Relaxed structures from a DFT study of these cases:
- As on Ga's site with added H near the interface of Al2O3 on cation-terminated In0.5Ga0.5As(001)
- As on Ga's site near the interface of Al2O3 on cation-terminated In0.5Ga0.5As(001)

They can include metastable forms and reference structures, such as a clean host or a free molecule. Learned potentials proposed many of the starting structures, and made any amorphous part.

A periodic cell (Al58As49Ga27H3In28O98, net moment 1 μB), relaxed in r2SCAN:
263
Lattice="11.849 0 0 0 11.7451 0 0.4268 0.5867 31.418" pbc="T T T"
Ga 9.108 3.093 0.049
In 6.535 5.616 0.001
In 0.515 0.093 0.075
O 7.928 10.61 0.12
Ga 2.69 3.288 0.239
In 11.458 6.597 0.263
In 6.165 0.054 0.447
Ga 9.009 9.276 0.836
Ga 2.956 9.15 0.857
As 4.412 4.719 1.511
As 10.303 4.639 1.585
As 7.677 1.799 1.652
As 7.549 7.474 1.698
As 1.738 1.649 1.844
As 1.591 7.449 1.816
As 10.588 10.771 1.887
As 4.465 10.619 1.997
In 0.079 3.186 3.122
In 5.945 3.245 3.076
Ga 8.906 5.998 3.095
Ga 9.049 0.352 3.217
Ga 3.142 6.065 3.184
In 6.034 8.955 3.275
In 0.152 9.116 3.305
Ga 3.076 0.33 3.414
As 10.374 7.405 4.479
As 1.74 4.599 4.623
As 7.536 4.675 4.629
As 7.691 10.507 4.63
As 10.31 1.84 4.728
As 4.366 7.591 4.723
As 4.548 1.763 4.761
As 1.726 10.568 4.808
Ga 8.971 8.788 5.89
Ga 8.962 3.344 6.123
In 0.165 6.121 6.09
In 6.157 0.232 6.216
In 11.872 0.316 6.194
Ga 3.072 3.179 6.164
In 5.99 6.127 6.168
Ga 3.093 9.108 6.226
As 10.601 9.994 7.218
As 4.407 4.66 7.642
As 10.371 4.738 7.607
As 1.758 7.563 7.623
As 7.598 7.621 7.597
As 1.67 1.754 7.652
As 7.61 1.971 7.657
As 4.48 10.57 7.675
H 9.519 10.573 8.102
As 9.353 0.835 8.93
Ga 3.065 0.298 9.094
In 0.144 3.325 9.109
Ga 3.123 6.162 9.098
Ga 8.994 6.191 9.067
In 0.156 8.929 9.146
In 5.963 3.288 9.212
In 6.117 9.163 9.176
As 1.621 10.602 10.528
As 7.775 10.652 10.536
As 4.407 1.738 10.612
As 1.726 4.782 10.592
As 7.598 4.803 10.592
As 10.314 7.598 10.621
As 4.442 7.66 10.561
As 10.373 2.069 10.754
In 6.113 0.279 12.002
Ga 3.036 3.258 12.021
Ga 2.994 9.103 11.966
Ga 8.894 9.083 12.047
In 11.873 0.291 12.067
In 6.014 6.239 12.116
In 11.942 6.176 12.118
Ga 8.91 3.429 12.169
As 4.394 10.559 13.349
As 1.621 1.855 13.473
As 7.602 1.858 13.516
As 4.411 4.695 13.506
As 10.285 10.516 13.511
As 7.649 7.626 13.635
As 1.668 7.701 13.558
As 10.363 4.746 13.651
Ga 3.058 0.316 14.732
Ga 8.988 0.349 14.903
Ga 3.047 6.167 14.941
In 5.967 9.191 14.906
In 5.952 3.231 15.04
In 11.928 3.245 15.139
Ga 9.007 6.141 15.149
In 11.799 9.041 15.076
As 1.612 10.742 16.207
As 4.478 1.496 16.333
As 7.452 10.813 16.311
As 4.493 7.604 16.389
As 10.365 1.613 16.521
As 1.772 4.75 16.499
As 7.636 4.572 16.56
As 10.386 7.505 16.726
Ga 2.897 9.095 17.41
Ga 8.752 9.168 17.509
Ga 3.069 2.942 17.629
In 6.41 6.486 17.803
In 0.432 0.507 18.026
Ga 8.875 2.859 18.023
O 1.531 8.038 18.155
In 6.086 0.427 18.283
In 0.501 6.222 18.321
O 7.377 8.204 18.395
O 1.623 2.152 18.582
O 7.86 1.521 18.931
O 4.347 3.356 18.939
H 9.651 3.739 19.038
O 2.814 10.062 19.092
O 8.749 10.208 19.135
O 3.379 6.042 19.51
O 4.342 0.728 19.596
Al 1.366 9.019 19.592
O 5.732 10.276 19.681
O 0.743 4.647 19.769
Al 4.595 4.862 19.783
O 6.081 5.86 19.794
Al 7.227 9.331 19.771
O 11.511 9.357 19.836
O 11.684 11.782 19.959
Al 1.168 2.979 20.071
Al 10.209 10.667 20.13
Al 4.052 10.814 20.146
O 11.813 6.98 20.475
Al 4.395 2.27 20.571
Al 8.038 1.492 20.748
O 11.487 2.521 20.82
O 6.297 2.22 20.898
O 2.289 8.342 20.945
Al 3.119 6.833 20.996
O 9.603 0.512 21.117
O 2.621 2.948 21.084
O 7.217 8.234 21.201
Al 0.483 5.533 21.255
Al 11.029 8.362 21.337
O 4.777 4.044 21.37
Al 6.223 6.735 21.364
O 9.614 9.567 21.418
O 8.59 3.114 21.504
Al 11.452 0.864 21.634
O 3.219 10.634 21.803
Al 10.319 3.302 21.945
Al 6.734 3.706 21.908
O 7.37 11.936 21.912
O 2.15 5.679 21.996
O 4.574 6.943 21.986
O 4.328 1.217 22.166
O 10.983 4.925 22.236
O 1.278 0.938 22.384
Al 3.095 4.093 22.431
O 6.952 5.455 22.359
O 9.921 7.408 22.468
Al 8.52 8.569 22.496
O 0.365 9.065 22.52
Al 2.184 9.262 22.471
Al 6.01 1.101 22.599
Al 9.009 11.498 22.8
Al 2.902 12.121 22.814
O 10.893 11.454 23.031
O 11.039 2.329 23.249
O 6.542 2.708 23.356
Al 10.3 6.045 23.491
O 1.632 3.755 23.602
O 2.907 8.107 23.633
O 4.185 4.753 23.696
O 8.577 9.976 23.673
Al 1.069 2.069 23.788
Al 3.834 6.564 23.803
O 7.636 7.696 23.832
Al 11.833 10.233 23.817
O 8.862 1.173 23.941
Al 7.287 6 24.05
O 1.816 10.338 24.074
O 8.973 5.184 24.24
O 6.194 0.465 24.367
O 2.827 1.289 24.357
O 11.78 6.367 24.436
Al 7.357 1.781 24.591
Al 1.207 5.112 24.724
O 5.317 6.817 24.72
Al 10.339 1.674 24.894
Al 8.204 8.942 25.095
Al 2.427 8.983 25.098
O 12.12 1.447 25.227
Al 5.067 4.628 25.234
O 6.822 4.783 25.247
O 2.654 5.946 25.248
O 11.047 9.553 25.233
O 6.384 9.545 25.386
O 9.502 7.564 25.553
Al 8.56 4.139 25.706
Al 11.429 7.768 25.705
O 10.263 3.352 25.786
Al 6.112 11.226 25.844
Al 3.728 1.447 25.878
Al 5.426 8.16 25.884
O 4.659 3.009 25.962
O 7.856 2.518 26.056
O 1.271 8.311 26.217
O 3.756 8.749 26.213
O 9.777 0.494 26.266
O 1.063 4.294 26.303
O 4.606 11.79 26.536
O 8.618 9.697 26.694
Al 10.31 10.502 26.693
Al 0.777 1.032 26.827
O 4.553 5.345 26.89
Al 2.647 5.092 27.012
O 11.165 6.551 27.047
O 2.429 1.471 27.12
Al 11.45 3.647 27.088
Al 9.4 6.643 27.052
O 6.596 7.466 27.072
O 12.128 11.161 27.057
O 6.982 12.042 27.2
O 8.736 5.039 27.251
Al 8.488 1.281 27.365
Al 2.63 8.078 27.59
Al 4.881 3.649 27.732
O 11.587 2.047 27.865
O 1.945 6.436 27.979
Al 7.654 8.831 28.03
Al 5.619 6.323 28.112
O 3.128 3.793 28.204
O 10.849 9.433 28.198
Al 5.45 12.086 28.349
Al 12.134 6.187 28.442
O 4.191 7.544 28.402
O 6.077 9.702 28.43
O 4.945 2.076 28.465
O 8.765 2.659 28.531
O 6.274 4.611 28.474
O 8.886 7.456 28.464
Al 0.402 10.38 28.603
Al 8.014 4.215 28.711
O 11.776 4.475 28.685
O 1.996 9.502 28.686
Al 3.115 1.931 28.755
O 9.286 12.043 28.811
O 3.744 11.883 29.144
Al 10.647 1.34 29.232
Al 5.22 8.552 29.42
Al 10.017 8.463 29.453
O 8.464 9.498 29.515
O 6.213 7.104 29.73
O 11.459 7.17 29.671
O 11.81 11.724 29.723
Al 3.054 10.455 29.762
Al 8.117 11.159 29.78
O 6.554 12.011 29.825
O 1.75 2.104 29.916
Al 0.668 3.512 30.013
O 8.335 4.737 30.425
O 10.924 2.631 30.547
O 4.213 9.364 30.58
H 4.157 3.224 30.69
O 1.52 4.622 31.063
O 10.493 8.806 31.172
O 2.174 10.754 31.253

A periodic cell (Al58As49Ga27H3In28O98, net moment 1 μB), relaxed in r2SCAN:
263
Lattice="11.849 0 0 0 11.7451 0 0.4268 0.5867 31.418" pbc="T T T"
In 6.537 5.609 0.001
In 0.496 0.091 0.063
Ga 9.107 3.094 0.058
O 7.931 10.603 0.112
Ga 2.683 3.293 0.23
In 11.457 6.591 0.258
In 6.177 0.061 0.435
Ga 2.941 9.149 0.845
Ga 9.003 9.265 0.836
As 4.404 4.722 1.506
As 10.293 4.649 1.583
As 7.672 1.804 1.656
As 7.545 7.458 1.703
As 1.717 1.655 1.823
As 1.589 7.439 1.805
As 10.584 10.757 1.884
As 4.466 10.621 1.958
In 0.073 3.205 3.107
In 5.934 3.254 3.082
Ga 8.891 5.978 3.117
Ga 9.049 0.344 3.209
Ga 3.135 6.062 3.186
In 6.011 8.951 3.251
In 0.135 9.088 3.296
Ga 3.087 0.339 3.359
As 10.366 7.384 4.495
As 1.721 4.612 4.631
As 7.65 10.515 4.592
As 4.505 1.774 4.736
As 10.305 1.859 4.696
As 7.536 4.642 4.659
As 4.361 7.588 4.723
As 1.781 10.533 4.733
Ga 8.962 8.826 5.838
In 0.133 0.347 6.023
In 0.141 6.101 6.13
In 6.151 0.295 6.18
Ga 3.063 3.202 6.165
Ga 8.886 3.232 6.183
In 5.991 6.13 6.167
Ga 3.078 9.085 6.234
As 10.589 10.133 7.071
As 1.656 1.747 7.644
As 4.411 4.664 7.65
As 10.328 4.689 7.617
As 7.629 7.639 7.581
As 4.468 10.598 7.632
As 7.741 1.704 7.721
As 1.685 7.611 7.655
H 9.487 10.932 7.722
Ga 3.06 0.294 9.092
In 6.067 3.189 9.052
In 11.887 3.212 9.126
Ga 3.073 6.159 9.088
Ga 8.985 6.178 9.074
In 11.885 9.09 9.1
In 6.096 9.169 9.094
As 9.315 11.918 9.642
As 4.45 7.659 10.548
As 1.623 10.607 10.534
As 4.404 1.801 10.551
As 1.654 4.738 10.565
As 7.586 4.758 10.557
As 10.306 7.637 10.595
As 7.601 10.584 10.796
As 10.378 1.935 10.922
Ga 2.995 9.097 11.949
Ga 3.031 3.278 11.998
In 5.98 0.42 12.113
In 6.024 6.21 12.079
In 11.936 6.201 12.089
Ga 8.96 9.032 12.145
In 11.981 0.274 12.182
Ga 8.913 3.442 12.168
As 4.367 10.546 13.381
As 1.697 1.878 13.534
As 4.411 4.704 13.495
As 7.615 1.888 13.554
As 10.369 4.766 13.642
As 7.634 7.59 13.65
As 1.672 7.698 13.551
As 10.319 10.515 13.557
Ga 3.084 0.315 14.791
Ga 8.991 0.345 14.924
Ga 3.05 6.169 14.938
In 5.976 9.188 14.913
In 5.949 3.261 15.056
In 11.936 3.264 15.134
In 11.819 9.02 15.107
Ga 9.016 6.135 15.163
As 1.613 10.744 16.232
As 7.455 10.811 16.322
As 4.507 1.51 16.363
As 4.494 7.606 16.392
As 10.373 1.63 16.521
As 1.777 4.76 16.505
As 7.639 4.583 16.576
As 10.389 7.497 16.745
Ga 2.905 9.096 17.424
Ga 8.759 9.168 17.518
Ga 3.071 2.949 17.637
In 6.41 6.496 17.813
In 0.427 0.516 18.036
Ga 8.882 2.867 18.031
O 1.534 8.042 18.163
In 6.094 0.435 18.301
In 0.51 6.225 18.333
O 7.379 8.212 18.402
O 1.624 2.159 18.586
O 7.872 1.525 18.936
O 4.348 3.363 18.946
H 9.659 3.748 19.044
O 2.823 10.06 19.103
O 8.754 10.213 19.14
O 3.379 6.047 19.516
O 4.339 0.732 19.603
Al 1.368 9.024 19.6
O 5.739 10.287 19.688
O 0.748 4.651 19.777
Al 4.595 4.868 19.791
O 6.081 5.866 19.801
Al 7.233 9.339 19.778
O 11.513 9.36 19.841
O 11.686 11.786 19.968
Al 1.17 2.982 20.076
Al 10.212 10.672 20.138
Al 4.057 10.82 20.155
O 11.816 6.983 20.481
Al 4.395 2.275 20.577
Al 8.043 1.495 20.754
O 11.486 2.525 20.818
O 6.299 2.221 20.898
Al 3.12 6.837 21.004
O 2.289 8.345 20.953
O 9.606 0.516 21.124
O 2.623 2.951 21.089
O 7.218 8.239 21.205
Al 0.486 5.536 21.264
Al 11.03 8.364 21.342
O 4.779 4.045 21.375
Al 6.224 6.739 21.371
O 9.615 9.571 21.423
O 8.591 3.117 21.506
Al 11.451 0.873 21.646
O 3.224 10.635 21.81
Al 10.32 3.305 21.945
Al 6.734 3.707 21.911
O 7.371 11.934 21.91
O 2.152 5.681 22.002
O 4.575 6.945 21.992
O 4.331 1.22 22.169
O 10.984 4.927 22.24
O 1.281 0.938 22.385
Al 3.096 4.094 22.436
O 6.952 5.456 22.362
O 9.922 7.41 22.469
Al 8.521 8.571 22.5
O 0.366 9.069 22.524
Al 2.185 9.265 22.478
Al 6.012 1.1 22.601
Al 9.008 11.497 22.804
Al 2.905 12.124 22.816
O 10.891 11.455 23.04
O 11.041 2.322 23.241
O 6.543 2.707 23.358
Al 10.299 6.048 23.495
O 1.632 3.756 23.603
O 2.908 8.107 23.637
O 4.186 4.753 23.699
O 8.575 9.976 23.677
Al 1.076 2.068 23.792
Al 3.833 6.564 23.81
O 7.636 7.694 23.831
Al 11.833 10.234 23.824
O 8.858 1.177 23.939
Al 7.287 6 24.053
O 1.816 10.339 24.078
O 8.973 5.183 24.239
O 6.193 0.462 24.364
O 2.827 1.293 24.357
O 11.782 6.368 24.435
Al 7.353 1.78 24.596
Al 1.208 5.113 24.726
O 5.319 6.815 24.723
Al 10.34 1.668 24.888
Al 8.202 8.939 25.098
Al 2.427 8.985 25.102
O 12.121 1.444 25.226
Al 5.07 4.624 25.235
O 6.825 4.779 25.247
O 11.045 9.55 25.235
O 2.655 5.946 25.25
O 6.382 9.54 25.385
O 9.502 7.557 25.55
Al 8.563 4.134 25.702
Al 11.43 7.767 25.706
O 10.264 3.347 25.774
Al 6.106 11.22 25.838
Al 3.726 1.446 25.879
Al 5.425 8.157 25.89
O 4.663 3.004 25.959
O 7.855 2.515 26.062
O 1.271 8.308 26.216
O 3.756 8.75 26.215
O 1.064 4.292 26.301
O 9.775 12.232 26.255
O 4.6 11.784 26.531
O 8.616 9.69 26.696
Al 10.307 10.498 26.696
Al 0.773 1.031 26.829
O 4.558 5.34 26.889
Al 2.649 5.09 27.013
O 11.167 6.547 27.043
Al 9.403 6.635 27.049
O 2.426 1.47 27.118
Al 11.447 3.646 27.081
O 6.6 7.458 27.07
O 12.124 11.159 27.056
O 8.747 5.027 27.25
O 6.977 12.039 27.19
Al 8.488 1.266 27.357
Al 2.627 8.075 27.591
Al 4.885 3.643 27.729
O 11.58 2.047 27.859
O 1.945 6.433 27.979
Al 7.654 8.819 28.03
Al 5.625 6.314 28.111
O 3.132 3.79 28.2
O 10.846 9.429 28.199
Al 5.449 12.082 28.345
Al 12.134 6.183 28.44
O 4.193 7.537 28.394
O 6.077 9.693 28.427
O 4.945 2.07 28.46
O 8.799 2.643 28.532
O 6.286 4.598 28.465
O 8.887 7.446 28.461
Al 0.393 10.385 28.607
Al 8.028 4.199 28.709
O 11.771 4.472 28.679
O 1.988 9.502 28.68
Al 3.113 1.931 28.753
O 9.279 12.023 28.793
O 3.744 11.88 29.14
Al 10.614 1.36 29.22
Al 5.217 8.544 29.417
Al 10.016 8.455 29.452
O 8.46 9.483 29.516
O 6.211 7.095 29.727
O 11.457 7.167 29.666
O 11.789 11.736 29.715
Al 3.049 10.453 29.754
Al 8.116 11.145 29.774
O 6.559 12.008 29.813
O 1.746 2.105 29.907
Al 0.661 3.509 30.009
O 8.336 4.725 30.42
O 10.917 2.634 30.547
O 4.202 9.357 30.571
H 4.151 3.234 30.678
O 1.512 4.628 31.05
O 10.49 8.799 31.17
O 2.16 10.753 31.239

A periodic cell (Al58As49Ga27H3In28O98, charge +1), relaxed in r2SCAN:
263
Lattice="11.849 0 0 0 11.7451 0 0.4268 0.5867 31.418" pbc="T T T"
In 0.453 0.136 0.028
In 6.536 5.648 0
Ga 9.11 3.164 0.096
O 7.914 10.672 0.097
Ga 2.657 3.339 0.209
In 11.464 6.639 0.251
In 6.144 0.096 0.434
Ga 9.002 9.34 0.8
Ga 2.926 9.208 0.854
As 4.374 4.785 1.487
As 10.266 4.769 1.646
As 7.653 1.843 1.658
As 7.526 7.57 1.662
As 1.647 1.704 1.786
As 1.556 7.514 1.835
As 10.562 10.817 1.889
As 4.428 10.681 2.008
In 5.914 3.312 3.036
In 0.047 3.259 3.098
Ga 8.893 6.219 3.143
Ga 9.028 0.401 3.213
Ga 3.115 6.122 3.174
In 6.016 9.007 3.269
In 0.092 9.156 3.322
Ga 2.947 0.387 3.351
As 7.503 4.817 4.539
As 4.397 1.843 4.64
As 1.686 4.674 4.616
As 7.661 10.571 4.644
As 10.304 1.888 4.708
As 10.306 7.626 4.689
As 4.335 7.651 4.718
As 1.663 10.599 4.825
In 5.957 0.272 6.013
Ga 8.931 3.47 5.965
Ga 3.029 3.252 6.131
In 0.112 6.16 6.112
In 5.966 6.187 6.148
In 11.865 0.376 6.207
Ga 3.046 9.128 6.232
Ga 8.942 9.084 6.168
As 7.238 2.232 7.173
As 1.715 1.761 7.638
As 4.333 4.75 7.615
As 10.34 4.692 7.596
As 1.672 7.627 7.642
As 7.607 7.607 7.641
As 4.479 10.58 7.65
As 10.382 10.485 7.725
H 8.17 1.417 8.061
Ga 3.081 0.275 9.095
In 11.901 3.167 9.079
In 5.91 3.337 9.111
Ga 9.004 6.138 9.085
Ga 3.003 6.156 9.095
In 6.023 9.056 9.126
In 11.973 9.02 9.193
As 8.974 11.801 9.313
As 4.466 1.715 10.563
As 1.667 4.646 10.563
As 7.662 4.654 10.555
As 4.447 7.534 10.587
As 10.385 7.511 10.622
As 1.737 10.528 10.573
As 10.431 1.593 10.67
As 7.677 10.331 10.782
Ga 3.067 3.191 12
Ga 8.993 3.166 12.038
Ga 3.056 9.001 11.998
In 6.092 0.291 12.069
In 6.086 6.096 12.094
In 11.988 6.074 12.135
Ga 9.062 8.862 12.193
In 0.196 11.897 12.181
As 4.448 10.467 13.373
As 1.718 1.798 13.52
As 7.66 1.779 13.537
As 4.436 4.623 13.493
As 10.388 4.572 13.564
As 1.699 7.619 13.572
As 10.363 10.424 13.563
As 7.67 7.485 13.67
Ga 3.134 11.989 14.771
Ga 3.085 6.095 14.949
In 6.024 9.107 14.939
Ga 9.031 11.995 14.928
In 5.983 3.176 15.041
In 11.967 3.174 15.145
Ga 9.051 5.98 15.124
In 11.858 8.943 15.138
As 1.656 10.687 16.221
As 7.487 10.746 16.327
As 4.529 1.448 16.361
As 4.523 7.533 16.402
As 10.405 1.539 16.523
As 1.795 4.697 16.499
As 7.664 4.496 16.57
As 10.404 7.39 16.718
Ga 2.937 9.04 17.431
Ga 8.79 9.094 17.515
Ga 3.092 2.898 17.639
In 6.451 6.427 17.813
Ga 8.912 2.787 18.025
In 0.473 0.454 18.051
O 1.543 8.005 18.15
In 6.107 0.385 18.314
In 0.535 6.18 18.33
O 7.399 8.157 18.395
O 1.64 2.12 18.588
O 7.878 1.476 18.935
O 4.36 3.335 18.941
H 9.695 3.68 19.02
O 2.835 10.022 19.094
O 8.772 10.165 19.122
O 3.383 6.026 19.508
O 4.348 0.705 19.601
Al 1.369 8.985 19.592
O 5.753 10.259 19.666
O 0.758 4.623 19.773
Al 4.595 4.842 19.789
O 6.087 5.833 19.796
Al 7.247 9.3 19.762
O 11.515 9.335 19.82
O 11.695 11.76 19.974
Al 1.179 2.952 20.077
Al 10.217 10.649 20.134
Al 4.062 10.792 20.153
O 11.831 6.964 20.473
Al 4.403 2.249 20.582
Al 8.043 1.477 20.758
O 11.489 2.504 20.81
O 6.303 2.206 20.892
O 2.292 8.325 20.948
Al 3.128 6.82 20.997
O 9.605 0.494 21.117
O 2.631 2.933 21.088
O 7.225 8.217 21.194
Al 0.496 5.516 21.259
Al 11.034 8.344 21.335
O 4.783 4.028 21.373
Al 6.23 6.721 21.365
O 9.622 9.548 21.414
O 8.595 3.104 21.494
Al 11.452 0.858 21.649
O 3.225 10.62 21.8
Al 10.324 3.292 21.935
Al 6.737 3.695 21.905
O 7.371 11.925 21.918
O 2.16 5.667 21.996
O 4.582 6.937 21.983
O 4.335 1.198 22.171
O 10.992 4.912 22.231
O 1.282 0.927 22.387
Al 3.103 4.081 22.439
O 6.96 5.443 22.356
O 9.924 7.393 22.463
Al 8.525 8.56 22.497
O 0.366 9.062 22.515
Al 2.185 9.253 22.468
Al 6.014 1.089 22.613
Al 9.005 11.497 22.812
Al 2.903 12.105 22.823
O 10.887 11.45 23.04
O 11.042 2.313 23.233
O 6.546 2.702 23.354
Al 10.31 6.033 23.485
O 1.633 3.752 23.603
O 2.908 8.104 23.633
O 4.19 4.755 23.695
O 8.575 9.969 23.67
Al 1.08 2.063 23.792
Al 3.831 6.563 23.801
O 7.627 7.692 23.826
Al 11.834 10.229 23.817
O 8.855 1.183 23.942
Al 7.306 5.992 24.041
O 1.82 10.34 24.064
O 8.98 5.18 24.233
O 6.194 0.466 24.375
O 2.828 1.296 24.355
O 11.783 6.367 24.434
Al 7.351 1.788 24.605
Al 1.212 5.113 24.725
O 5.305 6.808 24.735
Al 10.341 1.677 24.884
Al 8.192 8.943 25.096
Al 2.428 8.987 25.096
O 12.118 1.458 25.23
Al 5.068 4.664 25.241
O 6.83 4.79 25.249
O 11.043 9.556 25.233
O 2.659 5.945 25.25
O 6.371 9.546 25.385
O 9.489 7.568 25.55
Al 8.564 4.144 25.704
Al 11.425 7.775 25.699
O 10.259 3.358 25.767
Al 6.093 11.226 25.848
Al 3.717 1.472 25.881
Al 5.415 8.161 25.889
O 4.654 3.035 25.964
O 7.849 2.526 26.075
O 1.267 8.319 26.21
O 3.75 8.763 26.218
O 9.769 0.499 26.253
O 1.059 4.309 26.306
O 4.589 11.808 26.538
O 8.605 9.704 26.694
Al 10.302 10.51 26.691
Al 0.758 1.056 26.84
O 4.558 5.367 26.908
Al 2.643 5.113 27.017
O 11.158 6.573 27.045
O 2.414 1.501 27.118
Al 11.438 3.673 27.076
Al 9.394 6.655 27.054
O 6.588 7.479 27.081
O 12.113 11.182 27.058
O 6.961 12.053 27.198
Al 8.479 1.269 27.347
O 8.755 5.037 27.254
Al 2.614 8.104 27.597
Al 4.883 3.669 27.733
O 11.566 2.08 27.865
O 1.936 6.458 27.982
Al 7.642 8.838 28.033
Al 5.617 6.338 28.126
O 3.128 3.819 28.209
O 10.83 9.458 28.204
Al 5.422 12.108 28.342
Al 12.125 6.212 28.441
O 4.177 7.569 28.412
O 6.07 9.721 28.441
O 4.932 2.097 28.467
O 8.852 2.656 28.546
O 6.297 4.614 28.475
O 8.877 7.467 28.466
Al 12.212 10.43 28.619
Al 3.098 1.964 28.748
Al 8.042 4.214 28.715
O 11.753 4.504 28.675
O 1.961 9.532 28.693
O 9.243 12.039 28.784
O 3.718 11.911 29.14
Al 10.526 1.451 29.205
Al 5.2 8.578 29.428
Al 10.004 8.483 29.454
O 8.442 9.502 29.531
O 6.197 7.126 29.738
O 11.44 7.188 29.672
O 11.734 11.793 29.711
Al 3.026 10.485 29.758
Al 8.076 11.168 29.76
O 6.519 12.034 29.821
O 1.735 2.152 29.91
Al 0.642 3.55 30.003
O 8.337 4.757 30.432
O 10.896 2.698 30.57
O 4.185 9.396 30.586
H 4.148 3.277 30.688
O 1.486 4.68 31.046
O 10.496 8.851 31.165
O 2.142 10.804 31.247
